Computed values

CoRuMgSi (F-43m, No. 216) / SevenNet-0 (machine-learned potential) / ΔHf -0.33 eV/atom
C15 TaV2 (Fd-3m) / r2SCAN-L / ΔHf -0.12 eV/atom